{"formula": "hexagonal TaB₂ (10-12) contact to cubic BaTe (100)", "xc": "r2SCAN+rVV10 with HSE06 band edges", "remark": "this method failed a lab check: a barrier's change between two metals on one substrate", "electron barrier [eV]": 0.26, "hole barrier [eV]": 1.78}